Calculated properties

bare α-quartz SiO2(0001), closed by siloxane bridges, etch step (*O)3SiF + HF(g) + NH3(g) → (*O)2SiF2 + *OH + NH3(g) (HF breaking the Si-O back bond, with NH3 as the proton's relay; once the site has reacted with 1 HF), 1.44 nm² cell by HSE06-D3(BJ)//r²SCAN+rVV10 (remark: not checked against measurements) => ΔE_ads of the co-adsorbed reactant pair (negative if favorable) -0.96 eV, overall reaction energy (isolated reactants to isolated products) -0.17 eV, overall reaction energy at the best site identified (reactants and products both separated) -0.30 eV, relative energy of the adsorbed product state (separated reactants = 0) -0.72 eV, energy required to desorb the volatile reaction product 0.56 eV
β-Si₃N₄(0001) surface with 6.0 Cl atoms and 6.0 NH groups per nm², etch step (*N)2(*NH)SiCl + HCl(g) + H2O(g) → (*N)2SiCl2···*NH2 + H2O(g) (HCl adding across the Si-N back bond (to *NH), with H2O as the proton's relay), cell area 1.50 nm² by HSE06-D3(BJ)//r²SCAN+rVV10 (remark: not checked against measurements) => ΔE_ads of the co-adsorbed reactant pair (negative if favorable) -0.59 eV, overall reaction energy (isolated reactants to isolated products) 1.72 eV
H/Ge(111) at a coverage of one H on every top-layer Ge atom, etch step (*Ge)SiH2F + HF(g) + H2O(g) → *GeH + H2O(g) + SiH2F2(g) (HF breaking the last Si-Ge back bond, with H2O as the proton's relay), cell area 1.25 nm² by HSE06-D3(BJ)//r²SCAN+rVV10 with a ωB97M-V cluster correction (remark: not checked against measurements) => ΔE_ads of the co-adsorbed reactant pair (negative if favorable) -0.71 eV, overall reaction energy (isolated reactants to isolated products) -1.14 eV, relative energy of the adsorbed product state (separated reactants = 0) -1.61 eV, E_des (both gaseous products together) 0.47 eV
Si0.5Ge0.5(100), with OH on each dimer's Si and H on its Ge, on alternate sides of the row, etch step (*GeH)(*Si)2Si(OH) + HF(g) + H2O(g) → (*GeH)(*Si)SiF(OH) + *SiH + H2O(g) (HF breaking the Si-Si back bond, with H2O as the proton's relay), at the Si that starts bonded to O at 1.66, Si at 2.35, Si at 2.36 and Ge at 2.47 Å, whose 2.35 Å bond breaks, 1.22 nm² cell by HSE06-D3(BJ)//r²SCAN+rVV10 (remark: not checked against measurements; one random arrangement of the alloy) => ΔE_ads of the co-adsorbed reactant pair (negative if favorable) -1.22 eV, overall reaction energy at the best site identified (reactants and products both separated) -0.81 eV